Task: estimate the r²SCAN+rVV10 result for Ag2CdSiSe3S in No. 8.
Answer: total magnetic moment per atom 0.00 μ_B/atom

Q: What does HSE give for Na7Pr16CuGeRu7O48 in No. 2 (remark: 4f moments left out; the magnetic order is undecided)?
A: The total magnetic moment per atom is 0.03 μ_B/atom.

Task: estimate the GGA-PBEsol result for PaVO5(031) in No. 57.
Answer: ionisation energy 6.81 eV

Q: What does GGA-PBEsol give for La3Ge2(10-11) in No. 148?
A: The surface energy per unit area is 0.85 J/m^2.

Q: What does HSE give for Ag2ZrO3 in C2/m?
A: The computed direct band gap is 2.88 eV, the computed band gap with SOC is 2.80 eV, the calculated density is 6.42 g/cm^3 and the energy relative to competing phases is 37 meV/atom.

Q: What does the study of adsorption in HSE06 (starting from r²SCAN's structures) give for Cu2BeSiSe2S2(20-1) in No. 5?
A: The adsorption energy E_ads of CO calculated with the HSE06 hybrid functional is -0.81 eV.

Task: estimate the r²SCAN result for Al3NbN4(10-11) in No. 194 (remark: may be polar).
Answer: surface energy per unit area 2.51 J/m^2

Task: estimate the r²SCAN result for Ir5Ge in C2/m.
Answer: elastic shear modulus 94 GPa and modulus of elasticity in tension 257 GPa

Task: estimate the r²SCAN result for Sr2InTaO6(001) in No. 14.
Answer: surface energy per unit area 1.27 J/m^2

Q: What does HSE give for Li12WMo5O24 in No. 1?
A: The V/N is 13.6 A^3/atom.

Q: What does r²SCAN give for Rh4Hf3Te4(110) in No. 215 (remark: may be polar)?
A: The surface energy per unit area is 1.24 J/m^2.

Task: estimate the r²SCAN result for Nb4MoS4 in I4/m.
Answer: total magnetic moment per atom 0.00 μ_B/atom

Task: estimate the HSE result for Cs3RbTlAl3S8 in No. 2.
Answer: computed direct band gap 2.69 eV and computed band gap with SOC 2.67 eV

Task: estimate the r²SCAN result for GaHf2NTe2 in No. 164.
Answer: V/N 21.6 A^3/atom

Q: What does r²SCAN give for Sc3Sb2N2 in No. 166?
A: The calculated density is 5.33 g/cm^3, the cohesive energy (E_coh) is 5.25 eV/atom and the DOS at EF is 0.212 per eV per atom.

Q: What does r²SCAN give for Tl3Sc5O12(-311) in No. 1?
A: The surface energy per unit area is 0.92 J/m^2.

Q: What does GGA-PBEsol give for Ti4Au2SiC2 in No. 194?
A: The total magnetic moment per atom is 0.00 μ_B/atom.

Q: What does r²SCAN give for dibarium trisilicate(102) in No. 14?
A: The ionisation energy is 3.91 eV.

Task: estimate the r²SCAN result for Ag2Ir3O9 in No. 197 (remark: the magnetic order is undecided).
Answer: total magnetic moment per atom 0.00 μ_B/atom

Task: estimate the the study of doping limits (r²SCAN, against HSE06's band edges) result for magnesium selenide in No. 223.
Answer: p-type doping limit above the VBM -0.35 eV

Q: What does r²SCAN+D4 give for Bi2Ge3Se6 in No. 12?
A: The B0 is 23 GPa.

Task: estimate the r²SCAN result for Ca2NiPdGe2(001) in No. 115 (no spin).
Answer: electron work function 2.12 eV

Task: estimate the r²SCAN result for MgScTi2CN3 in R3m.
Answer: V/N 10.3 A^3/atom

Q: What does r²SCAN+rVV10 give for a neutral W vacancy in 2H-tungsten disulfide in No. 194 (W-rich)?
A: The formation energy E_f is 6.69 eV.

Task: estimate the r²SCAN result for CsAgZrSeS2 in No. 11.
Answer: r2SCAN electronic dielectric constant 6.11

Q: What does r²SCAN give for Zn10GaTi12N24 in No. 1?
A: The formation energy from the elements is -1.02 eV/atom.

Q: What does r²SCAN+rVV10 give for RePt3(0001) in No. 166?
A: The surface energy per unit area is 1.94 J/m^2.

Q: What does r²SCAN give for Ni3Si2 in No. 62?
A: The B0 is 200 GPa.

Q: What does r²SCAN give for Ba2Sr2Ta3NbO14 in No. 8?
A: The B0 is 129 GPa.

Task: estimate the r²SCAN result for CsZr6Se8 in No. 147.
Answer: calculated density 6.05 g/cm^3, energy relative to competing phases 23 meV/atom, cohesive energy (E_coh) 5.25 eV/atom and DOS at EF 0.47 per eV per atom

Q: What does r²SCAN give for MoPoO5 in No. 14?
A: The formation energy from the elements is -1.64 eV/atom.

Q: What does r²SCAN+rVV10 give for alpha-NbPt3?
A: The total magnetic moment per atom is 0.00 μ_B/atom.